According to r2SCAN meta-GGA, Ti5Co4Ir [P4/mmm] has an average partial charge on titanium by Bader partitioning of 1.36 e, an average partial charge on cobalt by Bader partitioning of -1.28 e and an average partial charge on iridium by Bader partitioning of -1.69 e.

At the r2SCAN meta-GGA level, La2ZnGa [P4/mmm] shows a bulk resistivity times mean free path along the axis where the product is largest of 18.0 ×10⁻¹⁶ Ω m².

According to r²SCAN shifted to the HSE06 gap, LiClO4 [Pnma] has a static refractive index n(0) of 1.59, an ion-clamped dielectric constant of 2.52, a refractive index at 589 nm of 1.60, a static electronic birefringence of 0.011, a 589 nm birefringence of 0.012 and an Abbe number (νd) of 78.

At the r2SCAN meta-GGA level, Ba2Cu3P4 [Ibam] shows an imaginary dielectric function ε2 (interband only) at 3 eV of 11 and an imaginary dielectric function ε2 (interband only) at 5 eV of 8.2.

At the r²SCAN+rVV10 level, BaPrAlSe4 [P21/m] shows a m*h,b of 0.25 m₀, a m* of holes at 5° from the normal to (100) of 3.0 m₀ and a valence-band hole effective mass at an angle of 5° to c of 5.0 m₀.

At the r2SCAN meta-GGA level, Mn4Co11Ga5 [R-3m] (remark: metallic, and in good metals electrons carry most of the heat) shows a bulk modulus divided by modulus of rigidity of 1.86, a longitudinal sound velocity of 5.99 km/s, a transverse elastic wave velocity vt of 3.35 km/s, a mean sound velocity vm of 3.73 km/s, a Debye temperature of 491 K and a minimal lattice thermal conductivity (k_min) of 1.4 W/(m·K).

At the r²SCAN+rVV10 level, Tl2Y2PaS6 [C2/m] shows a m*h,b of 27 m₀ and an effective mass of holes in the a direction of 32 m₀.

At the r²SCAN+rVV10 level, K4Ag2AsP [Amm2] shows an avg. Bader vol. (K) of 22.5 Å3, an avg. Bader vol. (Ag) of 29.5 Å3, an avg. Bader vol. (As) of 39.6 Å3 and an avg. Bader vol. (P) of 37.1 Å3.

According to r2SCAN meta-GGA, CaGe2O5 [P-1] has a bulk modulus divided by modulus of rigidity of 2.09, a longitudinal sound velocity of 6.77 km/s, a transverse elastic wave velocity vt of 3.66 km/s, a mean sound velocity vm of 4.08 km/s, a Debye temperature of 541 K and a minimal lattice thermal conductivity (k_min) of 1.6 W/(m·K).

At the r2SCAN meta-GGA level, Ti5In3 [Fmmm] shows an average volume per atom of 19.0 A^3/atom.

At the r2SCAN meta-GGA level, kesterite Cu2ZnSnS4 shows a zinc electric field gradient (Vzz) of -0.146 ×10²¹ V/m², an electric field gradient asymmetry η at the zinc nucleus of 0.00, an absolute value of the nuclear quadrupole coupling constant of zinc of 0.430 MHz, a max. NQR freq. (Zn) of 0.129 MHz, a tin electric field gradient (Vzz) of -0.64 ×10²¹ V/m² and an electric field gradient asymmetry η at the tin nucleus of 0.00.

At the r2SCAN meta-GGA level, Na4PdU3N8 [C2/m] shows an energy above the ground-state hull of 68 meV atom⁻¹, an E_coh per atom of 4.86 eV/atom, a ρ of 7.45 g/cm3 and a DFT+SOC formation energy of -0.960 eV/atom.

At the r²SCAN+U level, AgNi2TeO6 [P1] shows a bulk modulus of 154 GPa.

At the r²SCAN+rVV10 level, C10H7Br3N2O [P-1] shows an oxygen electric field gradient (Vzz) of 23.2 ×10²¹ V/m², an electric field gradient asymmetry η at the oxygen nucleus of 0.83, an absolute value of the nuclear quadrupole coupling constant of oxygen of 14.4 MHz and a max. NQR freq. (O) of 3.90 MHz.

According to r2SCAN meta-GGA, HfFeAs [P4/nmm] has an arsenic electric field gradient (Vzz) of 5.31 ×10²¹ V/m², an electric field gradient asymmetry η at the arsenic nucleus of 0.00, an absolute value of the nuclear quadrupole coupling constant of arsenic of 40.0 MHz and a max. NQR freq. (As) of 20.0 MHz.

At the r²SCAN+rVV10 level, CsBa2US5 [Immm] shows a heat of formation of -2.03 eV/atom.

According to HSE06 hybrid DFT, KSbBr2F4 [P42/m] has a calculated energy band gap of 4.12 eV.

According to r2SCAN meta-GGA, NbNi9Sb2 [P4/mmm] has an occupation n_5p per Sb atom of 3.6 and an occupied Sb 5p band center relative to the Fermi level of -5.39 eV.

According to r2SCAN meta-GGA, LaCdTl [P63/mmc] has a R(450 nm) of 46 %, a R(550 nm) of 55 %, a R(633 nm) of 55 % and a R(650 nm) of 55 %.

At the r²SCAN+rVV10 level, Rb2LiAlBr6 [P-3m1] shows a mn* parallel to the (001) plane of 0.41 m₀ and an electron mass parallel to the c-axis of 1.4 m₀.

According to r2SCAN meta-GGA, Sr3Pd2Ag7 [R-3m] has an unscreened plasma frequency of 4.39 eV, an RMS Fermi velocity of 5.98 ×10⁵ m/s, a resistivity–mean free path product (ρλ) of 16.8 ×10⁻¹⁶ Ω m², a ħω_p,min of 4.29 eV, a largest principal plasma frequency of 4.43 eV and a resistivity scaling figure of merit ρλ for the best axis of 16.7 ×10⁻¹⁶ Ω m².

At the r2SCAN meta-GGA level, C20H10Cl2N2O2 [P-1] shows a band gap Eg neglecting spin-orbit coupling (r2SCAN) of 1.36 eV.

According to r2SCAN meta-GGA, Ni4Pd15Pt [P4/mmm] has a heat of formation of 0.01 eV/atom.

At the r2SCAN meta-GGA level, Fe2CoSi [Immm] shows a density of states at the Fermi energy of 0.42 per eV per atom.